Simulation summary

compound & space group & theory & result \\
\hline
Tl2CaSnO6 & R3 & r²SCAN & mean Bader charge on thallium atoms 1.57 e; mean Bader charge on calcium atoms 1.61 e; mean Bader charge on tin atoms 2.54 e; mean Bader charge on oxygen atoms -1.21 e \\
Sr3CrN3 & P6_3/m & r²SCAN & mean Bader charge on strontium atoms 1.38 e; mean Bader charge on chromium atoms 1.07 e; mean Bader charge on nitrogen atoms -1.63 e \\
Ti3CoIr2GaAl2 & Amm2 & r²SCAN & mean Bader charge on titanium atoms 1.45 e; mean Bader charge on cobalt atoms -2.38 e; mean Bader charge on iridium atoms -2.57 e; mean Bader charge on gallium atoms -0.09 e; mean Bader charge on aluminum atoms 1.63 e \\
TaVW3 & Cmcm & r²SCAN & mean Bader charge on tantalum atoms 0.62 e; mean Bader charge on vanadium atoms 0.79 e; mean Bader charge on tungsten atoms -0.47 e \\
Sr6MgAg & I4/mmm & r²SCAN & mean Bader charge on strontium atoms 0.57 e; mean Bader charge on magnesium atoms -1.62 e; mean Bader charge on silver atoms -1.79 e \\
Y6GeAs2Te3 & C2/m & r2SCAN+rVV10 & mean Bader charge on yttrium atoms 1.74 e; mean Bader charge on germanium atoms -2.18 e; mean Bader charge on arsenic atoms -1.97 e; mean Bader charge on tellurium atoms -1.43 e \\
ZnIn14Ga & Cmmm & r²SCAN & mean Bader charge on zinc atoms -0.09 e; mean Bader charge on indium atoms 0.02 e; mean Bader charge on gallium atoms -0.15 e \\
Li4AgAl & Immm & r²SCAN & mean Bader charge on lithium atoms 0.84 e; mean Bader charge on silver atoms -2.07 e; mean Bader charge on aluminum atoms -1.29 e \\
CsNpO4 & P21/c & r²SCAN & mean Bader charge on cesium atoms 0.91 e; mean Bader charge on neptunium atoms 2.96 e; mean Bader charge on oxygen atoms -0.97 e \\
ZrTa5Ru6 & P2/m & r²SCAN & mean Bader charge on zirconium atoms 1.59 e; mean Bader charge on tantalum atoms 1.16 e; mean Bader charge on ruthenium atoms -1.23 e \\
ScAl3 & R-3m & r²SCAN & mean Bader charge on scandium atoms 1.29 e; mean Bader charge on aluminum atoms -0.43 e \\
Li4RhH5 & I4/mmm & r²SCAN & mean Bader charge on lithium atoms 0.86 e; mean Bader charge on rhodium atoms -0.33 e; mean Bader charge on hydrogen atoms -0.62 e \\
Mg3IrPt2 & Cmmm & r²SCAN & mean Bader charge on magnesium atoms 1.62 e; mean Bader charge on iridium atoms -1.73 e; mean Bader charge on platinum atoms -1.57 e \\
Pd2Cu2Ag2Au & C2/m & r²SCAN & mean Bader charge on palladium atoms -0.16 e; mean Bader charge on copper atoms 0.27 e; mean Bader charge on silver atoms 0.08 e; mean Bader charge on gold atoms -0.38 e \\
C6H5N3O3 & P21/c & r2SCAN+rVV10 & mean Bader charge on carbon atoms 0.37 e; mean Bader charge on hydrogen atoms 0.25 e; mean Bader charge on oxygen atoms -0.57 e; mean Bader charge on nitrogen atoms -0.58 e \\
Y2AgAl & Pmma & r²SCAN & mean Bader charge on yttrium atoms 1.48 e; mean Bader charge on silver atoms -1.56 e; mean Bader charge on aluminum atoms -1.40 e \\
ScZr2C2 & Immm & r²SCAN & mean Bader charge on scandium atoms 1.61 e; mean Bader charge on zirconium atoms 1.38 e; mean Bader charge on carbon atoms -2.18 e \\
Tl3(CO3)F & P6_3/m & r²SCAN & mean Bader charge on thallium atoms 0.79 e; mean Bader charge on carbon atoms 2.31 e; mean Bader charge on oxygen atoms -1.29 e; mean Bader charge on fluorine atoms -0.81 e \\
Yb2PdGe6 & Cmce & r²SCAN & mean Bader charge on ytterbium atoms 1.45 e; mean Bader charge on palladium atoms -0.81 e; mean Bader charge on germanium atoms -0.35 e \\
Y6Sb2As3Te & C2/m & r2SCAN+rVV10 & mean Bader charge on yttrium atoms 1.77 e; mean Bader charge on antimony atoms -1.75 e; mean Bader charge on arsenic atoms -1.90 e; mean Bader charge on tellurium atoms -1.41 e \\
La2TiRh4Ge3 & P-4m2 & r²SCAN & mean Bader charge on lanthanum atoms 1.54 e; mean Bader charge on titanium atoms 1.29 e; mean Bader charge on rhodium atoms -0.97 e; mean Bader charge on germanium atoms -0.16 e \\
MgAgZn2 & I-4m2 & r²SCAN & mean Bader charge on magnesium atoms 1.58 e; mean Bader charge on silver atoms -0.91 e; mean Bader charge on zinc atoms -0.34 e \\
ordered SrGa0.5Al0.5 & P2_1/m & r²SCAN & mean Bader charge on strontium atoms 1.29 e; mean Bader charge on gallium atoms -1.96 e; mean Bader charge on aluminum atoms -0.62 e \\
K2AgNbS4 & Fddd & r2SCAN+rVV10 & mean Bader charge on potassium atoms 0.86 e; mean Bader charge on silver atoms 0.26 e; mean Bader charge on niobium atoms 1.85 e; mean Bader charge on sulfur atoms -0.96 e \\